According to DFT (PBEsol), a neutral Al-site vacancy in tetragonal MoCo₂Al intermetallic [P4/mmm, No. 123] (32-atom cell, chemical potentials of the pure elements) has a defect formation energy of 3.29 eV. At the HSE06 hybrid DFT level, monoclinic BaCuSbTe₃ [P2₁/m, No. 11] shows a calculated smallest direct gap of 1.172 eV and a hole mass (harmonic mean over directions) of 0.901 m_e. According to HSEsol, a (010) slab of monoclinic CuInGa₃ intermetallic [P2₁/m, No. 11] (5.8-Å-thick slab) has a calculated band gap of 0.00 eV. At the DFT (PBEsol) level, a (100) slab of tetragonal RhGa₃ intermetallic [P4₂/mnm, No. 136] (9.7-Å-thick slab) shows a work function of 4.42 eV. At the r2SCAN meta-GGA level, a neutral O-site vacancy in tetragonal Rb₂K₂OBr₂ [I4/mmm, No. 139] (35-atom simulation cell) shows a mean outward shift of the defect site's first shell of neighbours of 0.210 Å and a largest shift of a host atom of 0.385 Å. According to optPBE-vdW, a (110) slab of orthorhombic Mg₂FeGa₃ intermetallic [Cmcm, No. 63] (9.0-Å-thick slab) has a net moment of 0.27 μB per atom. According to DFT (PBEsol), a (100) slab of tetragonal PdCrO₄ (palladium chromium oxide) [I4₁md, No. 109] (9.5-Å-thick slab) has a density of states within about 0.2 eV of the Fermi level of 0.446 states/eV per atom, a spin polarisation near the Fermi level of 37.52 % and a largest spin moment on one atom of 1.573 μB. At the DFT (PBEsol) level, a neutral Zn antisite on the Cd site in tetragonal CdZn₂Se₃ (cadmium zinc selenide) [I-4m2, No. 119] (30-atom cell, chemical potentials of the pure elements) shows a defect formation energy of -0.20 eV. At the DFT (PBEsol) level, a neutral Sr-site vacancy in cubic Sr₃Ni₄Ge₄ (strontium nickel germanide) [I-43m, No. 217] (33-atom simulation cell) shows a density of states within about 0.4 eV of the Fermi level of 0.601 states/eV per atom. As measured, ZnSiAs2 (I-42d) has a formation enthalpy of -92.9 kJ/mol. According to r2SCAN meta-GGA, ZnSiAs2 [Ama2] has an energy of formation of -0.22 eV per atom. At the DFT (PBEsol) level, tetragonal Ba₂MgPd₄In₃ intermetallic [P-4m2, No. 115] shows a density of states within about 0.4 eV of the Fermi level of 0.530 states/eV per atom. At the HSE06 hybrid DFT level, a (010) slab of monoclinic Ti₃V₂C₅ (titanium vanadium carbide) [C2/m, No. 12] (4.2-Å-thick slab) shows a work function of 3.69 eV. At the SCAN+rVV10 level, orthorhombic SrMg₂O₃ (strontium magnesium oxide) [Immm, No. 71] shows a calculated smallest direct gap of 3.999 eV. According to r2SCAN meta-GGA, orthorhombic CdHgZn₂Te₄ (cadmium mercury zinc telluride) [Amm2, No. 38] has a calculated widest gap near the Fermi level of 0.753 eV and a calculated gap between filled and empty levels of 0.753 eV. At the HSE06+D3(BJ) level, a 2D slab of monoclinic Hf₂NbTe₆ (hafnium niobium telluride) [C2/m, No. 12] (layer count 1) (remark: doubtful: it includes the strain energy of another functional's geometry) shows an energy of formation of -0.56 eV per atom. At the SCAN+rVV10 level, a neutral Ta-site vacancy (site 1 of 2) in rhombohedral ZrTa₃C₄ (zirconium tantalum carbide) [R-3m, No. 166] (32-atom simulation cell) shows a density of states within about 0.4 eV of the Fermi level of 0.250 states/eV per atom. According to optPBE-vdW, a neutral K vacancy in K2LiSb [Cmcm] (32-atom cell, from the pure elements) (remark: doubtful: it includes the strain energy of another functional's geometry) has a defect formation energy of 1.66 eV. According to HSE06 hybrid DFT, the (100) surface of NiBiO4 [I41md] (10.0 Å film) has a largest spin moment on one atom of 1.232 μB. At the BEEF-vdW level, a neutral Fe-site vacancy in quadruple perovskite SrFe₄Cu₃O₁₂ (40-atom cell, chemical potentials of the pure elements) (remark: doubtful: it includes the strain energy of another functional's geometry) shows a defect formation energy of 4.62 eV. According to r2SCAN meta-GGA, a neutral Pd-on-Zn antisite in VPd2Zn [P4/mmm] (32-atom cell, from the pure elements) has a defect formation energy of 0.58 eV. According to HISS, a (110) slab of tetragonal Y₃PdCu₂ intermetallic [P4/mmm, No. 123] (9.7-Å-thick slab) has a density of states within about 0.2 eV of the Fermi level of 0.656 states/eV per atom. At the DFT (PBEsol) level, FeCu4Pd4 [I4/mmm] shows an energy of formation of -0.07 eV per atom. According to PET-OMAD-S (machine-learned potential), Ba2Rh [P-3m1] has an energy of formation of -0.08 eV per atom. According to Hartree-Fock, monoclinic NaLiMgZrSe₄ [P2/m, No. 10] has a volume of 23.6 Å³ per atom. At the r2SCAN+rVV10 level, BaSr2CrF8 [P-1] shows a volume of 16.2 Å³ per atom. At the r2SCAN+SOC level, a substitutional Si impurity at the Ge site in cubic HfGe (hafnium germanide) [Fm-3m, No. 225] (1 of 16 replaced) (remark: doubtful: it includes the strain energy of another functional's geometry) shows a substitution energy of 0.17 eV. According to DFT (PBEsol), the (100) surface of Ag2HgGeSe4 [I-42m] (5.9 Å film) has an ionization potential of 5.65 eV. According to WC, a (110) slab of tetragonal Ga₂PBi [I-42d, No. 122] (6.2-Å-thick slab) has a work function of 4.65 eV. At the HSE06 hybrid DFT level, a substitutional Si impurity at the Sb site in monoclinic Zn₂Sn₂P₃Sb [C2, No. 5] (1 of 4 replaced) (remark: doubtful: it includes the strain energy of another functional's geometry) shows a substitution energy of 1.40 eV. At the HSE06 hybrid DFT level, a (110)-oriented slab of HfTiCu intermetallic (roughly 11 Å in thickness, outermost Cu sites occupied by Pd) shows a density of states within about 0.2 eV of the Fermi level of 0.439 states/eV per atom, a spin polarisation near the Fermi level of 15.77 % and a largest spin moment on one atom of 1.140 μB. According to HSE06 hybrid DFT, a neutral Al-on-Ru antisite in RuNi2Al3 [P-3m1] (36-atom cell, from the pure elements) (remark: doubtful: it includes the strain energy of another functional's geometry) has a defect formation energy of 1.69 eV. At the PET-OMat-S (machine-learned potential) level, monoclinic Pd₂Cu₃Ag₂ intermetallic [Cm, No. 8] shows a volume of 14.6 Å³ per atom.